Relaxed structures from a DFT study of B on Ge's site next to Sb on Si's site in SiGe (F-43m); an ordered alloy

They can include metastable forms, forms that only their symmetry keeps from distorting, and reference structures, such as a clean host or a free molecule. Many lattices were held, and may come from another functional. Learned potentials proposed many of the starting structures, and made any amorphous part.

A supercell with the defect (1 B, 31 Ge, 1 Sb and 31 Si atoms), relaxed in r2SCAN:
64
Lattice="-0.0001 0 -11.0936 11.0935 0 0.0001 0 -11.0935 0" pbc="T T T"
Ge 2.777 -8.319 -11.09
Ge 8.31 -8.31 -11.085
Ge 0.066 -5.502 -11.075
Ge 8.319 -2.777 -11.089
Ge 5.502 -0.066 -11.075
Ge 11.025 -11.025 -11.003
B 2.906 -2.907 -10.961
Si 1.566 -4.033 -9.834
Si 4.032 -1.567 -9.834
Si 1.403 -9.693 -9.673
Si 6.91 -9.732 -9.709
Si 4.166 -6.93 -9.701
Si 9.732 -6.91 -9.709
Si 6.929 -4.166 -9.701
Si 9.692 -1.404 -9.672
Ge 0.066 -2.792 -8.364
Ge 2.792 -0.066 -8.365
Ge 0.003 -8.31 -8.311
Ge 5.547 -8.328 -8.319
Ge 2.77 -5.521 -8.346
Ge 8.328 -5.548 -8.319
Ge 5.521 -2.77 -8.346
Ge 8.31 -0.003 -8.311
Si 4.158 -9.732 -6.957
Si 1.392 -6.916 -6.95
Si 9.732 -4.158 -6.957
Si 6.916 -1.392 -6.951
Si 9.704 -9.704 -6.935
Si 6.934 -6.934 -6.933
Si 4.166 -4.166 -6.937
Si 1.389 -1.389 -6.939
Ge 2.782 -8.31 -5.557
Ge 0.003 -5.556 -5.556
Ge 8.31 -2.782 -5.556
Ge 0.003 -0.003 -5.557
Ge 5.556 -0.003 -5.557
Ge 8.321 -8.321 -5.546
Ge 5.547 -5.547 -5.539
Ge 2.777 -2.777 -5.548
Si 1.371 -9.694 -4.173
Si 6.931 -9.704 -4.163
Si 9.704 -6.931 -4.163
Si 1.404 -4.194 -4.174
Si 4.194 -1.404 -4.174
Si 9.694 -1.372 -4.173
Si 4.158 -6.91 -4.135
Si 6.91 -4.158 -4.135
Ge 2.864 -11.025 -2.842
Ge 0.003 -8.31 -2.77
Ge 5.556 -8.31 -2.771
Ge 8.31 -5.556 -2.77
Ge 11.025 -2.864 -2.841
Ge 8.31 -0.003 -2.771
Ge 2.792 -5.502 -2.707
Ge 5.502 -2.791 -2.707
Si 4.194 -9.693 -1.37
Si 9.694 -9.694 -1.402
Si 1.389 -6.928 -1.384
Si 6.916 -6.916 -1.381
Si 9.693 -4.195 -1.37
Si 6.928 -1.389 -1.384
Si 4.033 -4.033 -1.207
Sb 1.555 -1.555 -1.218
Ge 5.521 -5.521 -0.003

A supercell with the defect (1 B, 31 Ge, 1 Sb and 31 Si atoms), relaxed in HSE06:
64
Lattice="-0.0001 0 -11.0936 11.0935 0 0.0001 0 -11.0935 0" pbc="T T T"
Ge 2.777 -8.318 -11.09
Ge 8.311 -8.312 -11.084
Ge 0.068 -5.501 -11.074
Ge 8.318 -2.777 -11.09
Ge 5.501 -0.068 -11.074
Ge 11.029 -11.029 -11.004
B 2.901 -2.901 -10.966
Si 1.568 -4.029 -9.838
Si 4.029 -1.568 -9.838
Si 1.404 -9.693 -9.674
Si 6.909 -9.733 -9.709
Si 4.165 -6.929 -9.701
Si 9.732 -6.909 -9.71
Si 6.929 -4.165 -9.702
Si 9.693 -1.404 -9.673
Ge 0.068 -2.792 -8.366
Ge 2.792 -0.068 -8.366
Ge 0.003 -8.311 -8.311
Ge 5.547 -8.328 -8.319
Ge 2.769 -5.519 -8.348
Ge 8.328 -5.547 -8.319
Ge 5.519 -2.769 -8.347
Ge 8.311 -0.003 -8.311
Si 4.157 -9.733 -6.957
Si 1.392 -6.916 -6.951
Si 9.732 -4.157 -6.958
Si 6.916 -1.392 -6.951
Si 9.703 -9.703 -6.935
Si 6.933 -6.933 -6.934
Si 4.165 -4.165 -6.938
Si 1.388 -1.389 -6.94
Ge 2.783 -8.311 -5.555
Ge 0.003 -5.556 -5.556
Ge 8.311 -2.783 -5.555
Ge 0.003 -0.003 -5.556
Ge 5.556 -0.003 -5.556
Ge 8.321 -8.321 -5.546
Ge 5.547 -5.547 -5.539
Ge 2.777 -2.777 -5.548
Si 1.371 -9.695 -4.172
Si 6.931 -9.704 -4.163
Si 9.703 -6.931 -4.163
Si 1.404 -4.193 -4.174
Si 4.193 -1.404 -4.174
Si 9.695 -1.372 -4.171
Si 4.157 -6.909 -4.134
Si 6.909 -4.157 -4.134
Ge 2.863 -11.029 -2.838
Ge 0.003 -8.311 -2.77
Ge 5.556 -8.311 -2.77
Ge 8.311 -5.556 -2.77
Ge 11.029 -2.863 -2.837
Ge 8.311 -0.003 -2.77
Ge 2.792 -5.501 -2.705
Ge 5.501 -2.793 -2.705
Si 4.193 -9.693 -1.369
Si 9.695 -9.695 -1.402
Si 1.389 -6.927 -1.385
Si 6.916 -6.916 -1.381
Si 9.693 -4.193 -1.369
Si 6.927 -1.389 -1.385
Si 4.029 -4.029 -1.205
Sb 1.557 -1.556 -1.217
Ge 5.519 -5.52 -0.004

A supercell with the defect (1 B, 31 Ge, 1 Sb and 31 Si atoms), relaxed in PBEsol:
64
Lattice="-0.0001 0 -11.0936 11.0935 0 0.0001 0 -11.0935 0" pbc="T T T"
Ge 2.777 -8.319 -11.09
Ge 8.311 -8.311 -11.084
Ge 0.07 -5.499 -11.073
Ge 8.319 -2.777 -11.089
Ge 5.499 -0.07 -11.073
Ge 11.025 -11.026 -11.002
B 2.905 -2.905 -10.962
Si 1.572 -4.027 -9.84
Si 4.027 -1.572 -9.84
Si 1.405 -9.693 -9.672
Si 6.908 -9.734 -9.71
Si 4.165 -6.929 -9.702
Si 9.733 -6.908 -9.71
Si 6.928 -4.165 -9.702
Si 9.693 -1.406 -9.671
Ge 0.071 -2.794 -8.367
Ge 2.794 -0.071 -8.368
Ge 0.002 -8.311 -8.312
Ge 5.547 -8.328 -8.319
Ge 2.767 -5.52 -8.347
Ge 8.328 -5.547 -8.32
Ge 5.519 -2.767 -8.347
Ge 8.311 -0.002 -8.312
Si 4.157 -9.734 -6.959
Si 1.391 -6.916 -6.951
Si 9.733 -4.157 -6.959
Si 6.916 -1.391 -6.951
Si 9.703 -9.703 -6.936
Si 6.933 -6.933 -6.933
Si 4.165 -4.165 -6.939
Si 1.389 -1.389 -6.939
Ge 2.783 -8.311 -5.556
Ge 0.002 -5.555 -5.556
Ge 8.311 -2.783 -5.556
Ge 0.002 -0.002 -5.558
Ge 5.555 -0.002 -5.556
Ge 8.32 -8.32 -5.546
Ge 5.547 -5.547 -5.539
Ge 2.777 -2.777 -5.548
Si 1.37 -9.694 -4.173
Si 6.93 -9.703 -4.164
Si 9.703 -6.931 -4.163
Si 1.405 -4.195 -4.173
Si 4.196 -1.406 -4.173
Si 9.694 -1.37 -4.173
Si 4.157 -6.908 -4.134
Si 6.908 -4.157 -4.133
Ge 2.865 -11.026 -2.841
Ge 0.002 -8.309 -2.771
Ge 5.555 -8.311 -2.771
Ge 8.311 -5.555 -2.771
Ge 11.026 -2.864 -2.841
Ge 8.309 -0.002 -2.771
Ge 2.794 -5.499 -2.703
Ge 5.5 -2.794 -2.702
Si 4.195 -9.693 -1.368
Si 9.694 -9.694 -1.403
Si 1.389 -6.928 -1.384
Si 6.916 -6.916 -1.382
Si 9.693 -4.195 -1.368
Si 6.928 -1.389 -1.384
Si 4.027 -4.028 -1.202
Sb 1.561 -1.561 -1.212
Ge 5.519 -5.52 -0.006

A supercell with the defect (1 B, 31 Ge, 1 Sb and 31 Si atoms), relaxed in RPBE:
64
Lattice="-0.0001 0 -11.0936 11.0935 0 0.0001 0 -11.0935 0" pbc="T T T"
Ge 2.777 -8.319 -11.09
Ge 8.31 -8.31 -11.084
Ge 0.071 -5.499 -11.072
Ge 8.319 -2.777 -11.09
Ge 5.498 -0.071 -11.072
Ge 11.023 -11.023 -11.002
B 2.909 -2.908 -10.958
Si 1.573 -4.027 -9.84
Si 4.027 -1.574 -9.84
Si 1.406 -9.694 -9.671
Si 6.908 -9.734 -9.711
Si 4.165 -6.929 -9.702
Si 9.734 -6.908 -9.71
Si 6.929 -4.166 -9.701
Si 9.693 -1.406 -9.671
Ge 0.071 -2.795 -8.368
Ge 2.795 -0.071 -8.368
Ge 0.002 -8.31 -8.312
Ge 5.547 -8.328 -8.32
Ge 2.767 -5.52 -8.347
Ge 8.328 -5.547 -8.32
Ge 5.52 -2.767 -8.347
Ge 8.31 -0.002 -8.312
Si 4.156 -9.734 -6.959
Si 1.392 -6.916 -6.95
Si 9.734 -4.156 -6.959
Si 6.916 -1.392 -6.95
Si 9.703 -9.703 -6.936
Si 6.933 -6.933 -6.933
Si 4.165 -4.166 -6.938
Si 1.389 -1.389 -6.939
Ge 2.783 -8.31 -5.556
Ge 0.002 -5.555 -5.556
Ge 8.31 -2.783 -5.556
Ge 0.002 -0.002 -5.558
Ge 5.555 -0.002 -5.556
Ge 8.32 -8.32 -5.547
Ge 5.547 -5.547 -5.539
Ge 2.777 -2.777 -5.548
Si 1.369 -9.694 -4.174
Si 6.93 -9.703 -4.164
Si 9.703 -6.931 -4.164
Si 1.406 -4.196 -4.173
Si 4.195 -1.406 -4.173
Si 9.694 -1.37 -4.173
Si 4.156 -6.908 -4.133
Si 6.908 -4.156 -4.133
Ge 2.865 -11.023 -2.843
Ge 0.002 -8.308 -2.771
Ge 5.555 -8.31 -2.771
Ge 8.31 -5.555 -2.771
Ge 11.024 -2.865 -2.843
Ge 8.308 -0.002 -2.771
Ge 2.795 -5.499 -2.702
Ge 5.499 -2.795 -2.702
Si 4.195 -9.693 -1.368
Si 9.693 -9.694 -1.404
Si 1.389 -6.928 -1.384
Si 6.916 -6.916 -1.382
Si 9.693 -4.196 -1.367
Si 6.927 -1.389 -1.384
Si 4.026 -4.027 -1.2
Sb 1.563 -1.563 -1.21
Ge 5.519 -5.52 -0.006
